{"compound": "rhombohedral Al2C3Cr4V", "space_group": "R-3m", "system": "spin-paired calculation", "method": "r2SCAN meta-GGA", "bulk modulus K [GPa]": 214}
{"compound": "orthorhombic nickel ferrite", "space_group": "Imma", "method": "r2SCAN meta-GGA", "formation energy from the elements [eV atom⁻¹]": -1.6, "observed": "NiFe2O4 (trevorite, Fd-3m): formation enthalpy = -1070.5 kJ/mol (298 K)"}
{"compound": "Gd2YH4", "space_group": "P-3m1", "method": "r2SCAN meta-GGA", "largest atomic magnetic moment [μ_B]": 7.01, "saturation magnetization [T]": 0.00, "magnitude of the spin polarization at the Fermi level [%]": 0.0, "energy advantage of parallel spin alignment over the best alternative arrangement [meV per magnetic atom]": -16.9}
{"compound": "tetragonal CeCo5P3", "space_group": "P4/mmm", "method": "r2SCAN meta-GGA", "formation energy from the elements [eV atom⁻¹]": -0.6}